DFT results

Compound	System	Theory	Remark	Result
NH₂/NH-terminated β-Si₃N₄(0001) (6.0 NH₂ nm⁻², 6.0 NH nm⁻²)	reaction N-Si(SiCl3)Cl2* + N2H4 → N-Si(SiCl3)Cl(NHNH2)* + HCl (co-reactant's ligand exchange; following N-H* + Si2Cl6 → N-Si(SiCl3)Cl2* + HCl; the grafted Si is bonded to one NH of the surface; SiCl3 = trichlorosilyl), 1.50 nm² supercell	transition-state theory on ωB97M-V//r2SCAN+rVV10	r2SCAN+rVV10 missed its lab check on barriers; a higher saddle may lie on the way; the products lie above the transition state	decadic logarithm of the rate per available site in 1/s, from the gas phase over the barrier, at 1 Torr and 100 °C -1.0; decadic logarithm of the rate per available site in 1/s, from the gas phase over the barrier, at 1 Torr and 200 °C -0.4; decadic logarithm of the rate per available site in 1/s, from the gas phase over the barrier, at 1 Torr and 300 °C 0.0; decadic logarithm of the rate per available site in 1/s, from the gas phase over the barrier, at 1 Torr and 400 °C 0.3; lg(k/s⁻¹), adsorbed state → TS, at 100 °C 2.5; lg(k/s⁻¹), adsorbed state → TS, at 200 °C 5.0
SnF4(001)	ligand transfer F* + SiCl3(CH3) → Cl* + SiFCl2(CH3), which hands Cl to a top Sn atom (originally bonded to 6 F), 1.65 nm² cell	transition-state theory on rev-vdW-DF2//r2SCAN+rVV10	r2SCAN+rVV10 missed its lab check on barriers	log10 of the rate in s⁻¹ at which a free site reacts over the barrier with the gas at 1 Torr, 150 °C -7.1; log10 of the rate in s⁻¹ at which a free site reacts over the barrier with the gas at 1 Torr, 250 °C -5.8; log10 of the rate in s⁻¹ at which a free site reacts over the barrier with the gas at 1 Torr, 350 °C -4.8; log10 of the rate coefficient in s⁻¹ for crossing the activation barrier from the adsorbed state, 150 °C 2.1; log10 of the rate coefficient in s⁻¹ for crossing the activation barrier from the adsorbed state, 250 °C 3.9; log10 of the rate coefficient in s⁻¹ for crossing the activation barrier from the adsorbed state, 350 °C 5.1
clean Ge(001)-2×1	reaction H2O(g) → OH* + H* (dissociative adsorption; OH goes to the Ge atom and H to the Sn atom) at the two atoms of one dimer (bare Ge and bare Sn), 2.56 nm² cell	transition-state theory on RPBE//r2SCAN+rVV10	r2SCAN+rVV10 missed its lab check on barriers	decadic logarithm of the rate per available site in 1/s, from the gas phase over the barrier, at 1 Torr and 300 °C -6.7; decadic logarithm of the rate per available site in 1/s, from the gas phase over the barrier, at 1 Torr and 400 °C -5.3; decadic logarithm of the rate per available site in 1/s, from the gas phase over the barrier, at 1 Torr and 500 °C -4.3
otherwise H-covered Si(001)-2×1 with unrebonded SB steps	reaction Si3H8(g) → SiH(SiH3)2* + H* (dissociative adsorption) at two neighbouring atoms of a step's edge (bare Si and bare Si), 4.73 nm² cell	transition-state theory on RPBE//r2SCAN+rVV10	r2SCAN+rVV10 missed its lab check on barriers; a spin crossing wasn't calculated; its electronic state is in doubt	decadic logarithm of the rate per available site in 1/s, from the gas phase over the barrier, at 1 Torr and 400 °C -3.7; decadic logarithm of the rate per available site in 1/s, from the gas phase over the barrier, at 1 Torr and 600 °C -2.3; decadic logarithm of the rate per available site in 1/s, from the gas phase over the barrier, at 1 Torr and 800 °C -1.4; decadic logarithm of the rate per available site in 1/s, from the gas phase over the barrier, at 1 Torr and 1000 °C -0.8
α-quartz SiO₂(101̄0) with 7.6 × 10¹⁴ vicinal silanols cm⁻²	etch step (*O)2SiF2 + HF(g) → (*O)SiF3 + *OH (HF breaking the Si-O back bond, with a neighbouring group of the surface as the proton's relay; once the site has reacted with 1 HF), cell area 1.31 nm²	transition-state theory on r2SCAN+rVV10	this method missed its lab check on barriers	log base 10 of the number of barrier crossings per second per open site from the gas at 250 °C and 1 Torr -3.1; log base 10 of the number of barrier crossings per second per open site from the gas at 600 °C and 1 Torr -1.1; log₁₀[k(25 °C)/s⁻¹] for reaction from the adsorbed complex -8.5; log₁₀[k(250 °C)/s⁻¹] for reaction from the adsorbed complex 0.2; log₁₀[k(600 °C)/s⁻¹] for reaction from the adsorbed complex 4.8
a-HfO₂ surface, F surface density 6.7 nm⁻²	ligand transfer F* + SiCl3(CH3) → Cl* + SiFCl2(CH3), which hands Cl to a top Hf atom (originally bonded to 5 F and 1 O), 1.19 nm² supercell	transition-state theory on ωB97M-V//r2SCAN+rVV10	r2SCAN+rVV10 missed its lab check on barriers; one patch of a glass that a learned potential made; the barrier may be largely the molecule's release from another site; the surface is metastable, as it has a lower form	log10 of the rate in s⁻¹ at which a free site reacts over the barrier with the gas at 1 Torr, 150 °C -1.5; log10 of the rate in s⁻¹ at which a free site reacts over the barrier with the gas at 1 Torr, 250 °C -1.2; log10 of the rate in s⁻¹ at which a free site reacts over the barrier with the gas at 1 Torr, 350 °C -0.9; log10 of the rate coefficient in s⁻¹ for crossing the activation barrier from the adsorbed state, 150 °C 1.7; log10 of the rate coefficient in s⁻¹ for crossing the activation barrier from the adsorbed state, 250 °C 3.7; log10 of the rate coefficient in s⁻¹ for crossing the activation barrier from the adsorbed state, 350 °C 5.0
4H-SiC(0001):H	reaction SiH4(g) + H* → SiH3* + H2(g) (exchange with a surface group; the molecule's Si atom gives one of its own H atoms to the leaving group, and takes the surface's) at a surface Si atom, 0.98 nm² supercell	transition-state theory on RPBE//r2SCAN+rVV10	not checked against measurements	decadic logarithm of the rate per available site in 1/s, from the gas phase over the barrier, at 1 Torr and 1100 °C -2.0; decadic logarithm of the rate per available site in 1/s, from the gas phase over the barrier, at 1 Torr and 1350 °C -0.6; decadic logarithm of the rate per available site in 1/s, from the gas phase over the barrier, at 1 Torr and 1600 °C 0.5
Ge(100)-(2×1)-H with singly H-terminated dimer atoms	reaction Ge-H* + AlCl3 → Ge-AlCl2* + HCl (ligand exchange on a hydrogen-ended surface), 1.28 nm² supercell	transition-state theory on rev-vdW-DF2//r2SCAN+rVV10	not checked against measurements; a higher saddle may lie on the way; other bonds change too; the products lie above the transition state	decadic logarithm of the rate per available site in 1/s, from the gas phase over the barrier, at 1 Torr and 100 °C -4.0; decadic logarithm of the rate per available site in 1/s, from the gas phase over the barrier, at 1 Torr and 200 °C -2.7; decadic logarithm of the rate per available site in 1/s, from the gas phase over the barrier, at 1 Torr and 300 °C -1.9; decadic logarithm of the rate per available site in 1/s, from the gas phase over the barrier, at 1 Torr and 400 °C -1.2; lg(k/s⁻¹), adsorbed state → TS, at 100 °C -2.4; lg(k/s⁻¹), adsorbed state → TS, at 200 °C 0.9
bare GaAs (001) face with the α variant of the centered 4×4 reconstruction	reaction Sb(CH3)3(g) → Sb(CH3)2* + CH3* (dissociative adsorption; Sb(CH3)2 goes to the Ga atom and CH3 to the As atom) at the two atoms of one dimer (bare Ga and bare As), the block's central dimer, A_cell = 1.28 nm²	transition-state theory on HSE06-D3(BJ)//r2SCAN+rVV10	r2SCAN+rVV10 missed its lab check on barriers; a lower path may exist	decadic logarithm of the rate per available site in 1/s, from the gas phase over the barrier, at 1 Torr and 400 °C -4.9; decadic logarithm of the rate per available site in 1/s, from the gas phase over the barrier, at 1 Torr and 550 °C -3.3; decadic logarithm of the rate per available site in 1/s, from the gas phase over the barrier, at 1 Torr and 700 °C -2.1; lg(k/s⁻¹), adsorbed state → TS, at 400 °C -3.4; lg(k/s⁻¹), adsorbed state → TS, at 550 °C 0.0; lg(k/s⁻¹), adsorbed state → TS, at 700 °C 2.4
otherwise clean (101̄0)-oriented GaN surface	reaction NH3(g) + Cl* → NH2* + HCl(g) (exchange with a surface group; the molecule's H atom bonds to the surface group's Cl atom, and the rest of the molecule stays on the surface) at a surface Ga atom, H* on an N next to the site, 1.32 nm² cell	transition-state theory on r2SCAN+rVV10	not checked against measurements; a higher saddle may lie on the way; the barrier may be largely the molecule's release from another site; the products lie above the transition state	decadic logarithm of the rate per available site in 1/s, from the gas phase over the barrier, at 1 Torr and 700 °C -2.7; decadic logarithm of the rate per available site in 1/s, from the gas phase over the barrier, at 1 Torr and 900 °C -1.7; decadic logarithm of the rate per available site in 1/s, from the gas phase over the barrier, at 1 Torr and 1100 °C -1.0; lg(k/s⁻¹), adsorbed state → TS, at 700 °C -0.8; lg(k/s⁻¹), adsorbed state → TS, at 900 °C 1.7; lg(k/s⁻¹), adsorbed state → TS, at 1100 °C 3.5
β-ZrF₄ (1̄11) surface	ligand transfer F* + GaCl3 → Cl* + GaFCl2, which hands Cl to a top Zr atom (originally bonded to 6 F), 1.80 nm² supercell	transition-state theory on rev-vdW-DF2//r2SCAN+rVV10	r2SCAN+rVV10 missed its lab check on barriers; a higher saddle may lie on the way; a lower path may exist; the barrier may be largely the molecule's release from another site; the products lie above the transition state	log10 of the rate in s⁻¹ at which a free site reacts over the barrier with the gas at 1 Torr, 150 °C 0.5; log10 of the rate in s⁻¹ at which a free site reacts over the barrier with the gas at 1 Torr, 250 °C 0.3; log10 of the rate in s⁻¹ at which a free site reacts over the barrier with the gas at 1 Torr, 350 °C 0.3; log10 of the rate coefficient in s⁻¹ for crossing the activation barrier from the adsorbed state, 150 °C 4.3; log10 of the rate coefficient in s⁻¹ for crossing the activation barrier from the adsorbed state, 250 °C 5.8; log10 of the rate coefficient in s⁻¹ for crossing the activation barrier from the adsorbed state, 350 °C 6.8
clean GaP(110) surface	etch step CH2F2(g) → CH2F (on 1 P) + F (on 1 Ga) (CH2F2 breaking its C-F bond), 1.25 nm² supercell	transition-state theory on RPBE//r2SCAN+rVV10	not checked against measurements	log10 of the rate in s⁻¹ at which a free site reacts over the barrier with the gas at 1 Torr, 25 °C -18.9; log10 of the rate in s⁻¹ at which a free site reacts over the barrier with the gas at 1 Torr, 250 °C -10.1; log10 of the rate in s⁻¹ at which a free site reacts over the barrier with the gas at 1 Torr, 600 °C -5.2
hydroxylated anatase TiO2(001), with 4.7 terminal OH per nm²	reaction O-H* + GaMe3 → O-GaMe2* + CH4 (first ligand exchange), 1.28 nm² cell	transition-state theory on RPBE//r2SCAN+rVV10	r2SCAN+rVV10 missed its lab check on barriers	decadic logarithm of the rate per available site in 1/s, from the gas phase over the barrier, at 1 Torr and 100 °C -7.9; decadic logarithm of the rate per available site in 1/s, from the gas phase over the barrier, at 1 Torr and 200 °C -6.4; decadic logarithm of the rate per available site in 1/s, from the gas phase over the barrier, at 1 Torr and 300 °C -5.4; decadic logarithm of the rate per available site in 1/s, from the gas phase over the barrier, at 1 Torr and 400 °C -4.7
hydroxylated α-Al2O3(0001), with 15.3 bridging OH per nm²	reaction O-H* + GeH4 → O-GeH3* + H2 (first ligand exchange), 1.37 nm² cell	transition-state theory on rev-vdW-DF2//r2SCAN+rVV10	r2SCAN+rVV10 missed its lab check on barriers	decadic logarithm of the rate of passage over the barrier (s⁻¹ per empty site) starting from gas at 1 Torr and 100 °C -21.5; decadic logarithm of the rate of passage over the barrier (s⁻¹ per empty site) starting from gas at 1 Torr and 200 °C -16.5; decadic logarithm of the rate of passage over the barrier (s⁻¹ per empty site) starting from gas at 1 Torr and 300 °C -13.3; decadic logarithm of the rate of passage over the barrier (s⁻¹ per empty site) starting from gas at 1 Torr and 400 °C -11.0; log10(k_f/s⁻¹) at 100 °C starting from the adsorbed pre-reaction complex -15.0; log10(k_f/s⁻¹) at 200 °C starting from the adsorbed pre-reaction complex -9.6
clean InP(110) surface	etch step CH3Cl(g) → CH3 (on 1 P) + Cl (on 1 In) (CH3Cl breaking its C-Cl bond), 1.47 nm² supercell	transition-state theory on HSE06-D3(BJ)//r2SCAN+rVV10	not checked against measurements	log10 of the rate in s⁻¹ at which a free site reacts over the barrier with the gas at 1 Torr, 25 °C 0.5; log10 of the rate in s⁻¹ at which a free site reacts over the barrier with the gas at 1 Torr, 250 °C 1.1; log10 of the rate in s⁻¹ at which a free site reacts over the barrier with the gas at 1 Torr, 600 °C 1.7; log10 of the rate coefficient in s⁻¹ for crossing the activation barrier from the adsorbed state, 25 °C 1.2; log10 of the rate coefficient in s⁻¹ for crossing the activation barrier from the adsorbed state, 250 °C 5.9; log10 of the rate coefficient in s⁻¹ for crossing the activation barrier from the adsorbed state, 600 °C 8.5
H-covered InN(0001̄) surface	reaction Ga(CH3)3(g) + H* → Ga(CH3)2* + CH4(g) (exchange with a surface group; the molecule's C atom bonds to the surface group's H atom, and the rest of the molecule stays on the surface) at a surface N atom, fractional H surface coverage 0.75, slab supercell with 1.30 nm² surface area per side	transition-state theory on r2SCAN+rVV10	not checked against measurements	decadic logarithm of the rate per available site in 1/s, from the gas phase over the barrier, at 1 Torr and 400 °C 2.0; decadic logarithm of the rate per available site in 1/s, from the gas phase over the barrier, at 1 Torr and 550 °C 1.7; decadic logarithm of the rate per available site in 1/s, from the gas phase over the barrier, at 1 Torr and 700 °C 1.4; lg(k/s⁻¹), adsorbed state → TS, at 400 °C 2.6; lg(k/s⁻¹), adsorbed state → TS, at 550 °C 4.6; lg(k/s⁻¹), adsorbed state → TS, at 700 °C 6.1
clean c(4×4)β-reconstructed AlAs(001) surface	reaction SiH4(g) → SiH3* + H* (dissociative adsorption) at the two atoms of one dimer (bare As and bare As), mid-block dimer, 1.28 nm² cell	transition-state theory on RPBE//r2SCAN+rVV10	r2SCAN+rVV10 missed its lab check on barriers	decadic logarithm of the rate of passage over the barrier (s⁻¹ per empty site) starting from gas at 1 Torr and 400 °C -10.0; decadic logarithm of the rate of passage over the barrier (s⁻¹ per empty site) starting from gas at 1 Torr and 550 °C -7.5; decadic logarithm of the rate of passage over the barrier (s⁻¹ per empty site) starting from gas at 1 Torr and 700 °C -5.8
bare RuO2(110)	etch step NF3(g) → F (on 1 Ru) + NF2 (on 1 Ru) (NF3 breaking its N-F bond), 1.18 nm² cell	transition-state theory on rev-vdW-DF2//r2SCAN+rVV10	not checked against measurements; its electronic state is in doubt; r2SCAN+rVV10's magnetism here may be an artefact	log10 of the rate in s⁻¹ at which a free site reacts over the barrier with the gas at 1 Torr, 600 °C 4.5; log10 of the rate coefficient in s⁻¹ for crossing the activation barrier from the adsorbed state, 25 °C 11.8; log10 of the rate coefficient in s⁻¹ for crossing the activation barrier from the adsorbed state, 600 °C 12.3
adsorbate-free zinc-blende ZnS(110) surface	etch step CCl4(g) → CCl3 (near the surface, with no covalent bond to it) + Cl (on 1 Zn), where the CCl3 is held as a cation (CCl4 breaking its C-Cl bond), 1.22 nm² supercell	transition-state theory on RPBE//r2SCAN+rVV10	not checked against measurements; the saddle may be that of another motion	log10 of the rate in s⁻¹ at which a free site reacts over the barrier with the gas at 1 Torr, 25 °C -21.7; log10 of the rate in s⁻¹ at which a free site reacts over the barrier with the gas at 1 Torr, 250 °C -11.3; log10 of the rate in s⁻¹ at which a free site reacts over the barrier with the gas at 1 Torr, 600 °C -5.6
bare cubic TaN(100), distorted	etch step CH3F(g) → CH3 (on 1 Ta) + F (on 1 Ta) (CH3F breaking its C-F bond), 1.54 nm² supercell	transition-state theory on rev-vdW-DF2//r2SCAN+rVV10	not checked against measurements; its electronic state is in doubt; the ideal slab's distortion is peculiar to this cell	log10 of the rate in s⁻¹ at which a free site reacts over the barrier with the gas at 1 Torr, 25 °C -0.4; log10 of the rate in s⁻¹ at which a free site reacts over the barrier with the gas at 1 Torr, 250 °C 1.1; log10 of the rate in s⁻¹ at which a free site reacts over the barrier with the gas at 1 Torr, 600 °C 2.1; log10 of the rate coefficient in s⁻¹ for crossing the activation barrier from the adsorbed state, 25 °C 7.1; log10 of the rate coefficient in s⁻¹ for crossing the activation barrier from the adsorbed state, 250 °C 9.8
LaF3(0001)	ligand transfer F* + HCOOH → HCOO* + HF, which hands HCOO to a top La atom (originally bonded to 9 F), 1.33 nm² cell	transition-state theory on RPBE//r2SCAN+rVV10	r2SCAN+rVV10 missed its lab check on barriers; a lower path may exist; the products lie above the transition state; the saddle may be that of another motion	log10 of the rate in s⁻¹ at which a free site reacts over the barrier with the gas at 1 Torr, 150 °C -4.5; log10 of the rate in s⁻¹ at which a free site reacts over the barrier with the gas at 1 Torr, 250 °C -3.5; log10 of the rate in s⁻¹ at which a free site reacts over the barrier with the gas at 1 Torr, 350 °C -2.9; log10 of the rate coefficient in s⁻¹ for crossing the activation barrier from the adsorbed state, 150 °C 3.6; log10 of the rate coefficient in s⁻¹ for crossing the activation barrier from the adsorbed state, 250 °C 5.2; log10 of the rate coefficient in s⁻¹ for crossing the activation barrier from the adsorbed state, 350 °C 6.3
H-covered AlN(0001̄)	reaction GeH4(g) + H* → GeH3* + H2(g) (exchange with a surface group; the molecule's Ge atom gives one of its own H atoms to the leaving group, and takes the surface's) at a surface N atom, top layer 75% H-covered, surface cell of 1.00 nm²	transition-state theory on HSE06-D3(BJ)//r2SCAN+rVV10	not checked against measurements; a lower path may exist	decadic logarithm of the rate of passage over the barrier (s⁻¹ per empty site) starting from gas at 1 Torr and 1100 °C -2.2; decadic logarithm of the rate of passage over the barrier (s⁻¹ per empty site) starting from gas at 1 Torr and 1350 °C -0.7; decadic logarithm of the rate of passage over the barrier (s⁻¹ per empty site) starting from gas at 1 Torr and 1600 °C 0.4; log₁₀(k / s⁻¹), barrier crossed from an intermediate, 1100 °C 2.5; log₁₀(k / s⁻¹), barrier crossed from an intermediate, 1350 °C 4.3; log₁₀(k / s⁻¹), barrier crossed from an intermediate, 1600 °C 5.6
amorphous Si₂N₂O terminated with 1.7 NH₂, 3.4 OH and 3.4 NH groups per nm²	etch step (*NH)(*O)Si(OH)2 + H2O(g) → (*NH)Si(OH)3 + *OH (H2O breaking the Si-O back bond, with a neighbouring group of the surface as the proton's relay; once the site has reacted with 1 H2O), Si center with bond distances of 1.62, 1.63 and 1.66 Å to O and 1.71 Å to N before reaction, 1.66 Å bond cleaved, 1.18 nm² simulation cell	transition-state theory on HSE06-D3(BJ)//r2SCAN+rVV10	r2SCAN+rVV10 missed its lab check on barriers; its edge-sharing tetrahedra may be unusually reactive; one patch of a glass that a learned potential made; one site of one small amorphous model; the surface is metastable, as it has a lower form	log base 10 of the number of barrier crossings per second per open site from the gas at 250 °C and 1 Torr -11.7; log base 10 of the number of barrier crossings per second per open site from the gas at 600 °C and 1 Torr -6.4; log₁₀[k(25 °C)/s⁻¹] for reaction from the adsorbed complex -22.5; log₁₀[k(250 °C)/s⁻¹] for reaction from the adsorbed complex -7.8; log₁₀[k(600 °C)/s⁻¹] for reaction from the adsorbed complex 0.1